Formula & Space group & Theory & Shear modulus (Hill average) [GPa] & Young's modulus (Hill average) [GPa] & Poisson's ratio (Hill average) & Longitudinal speed of sound in a polycrystal [km/s] & Transverse speed of sound in a polycrystal [km/s] & Elastic Debye temperature [K] \\
\hline
BaCdH$_2$O$_2$At$_2$ & Cm & PET-MAD-S 1.6+D3(BJ) (machine-learned potential) & 6.98 & 18.73 & 0.342 & 2.225 & 1.089 & 124.8 \\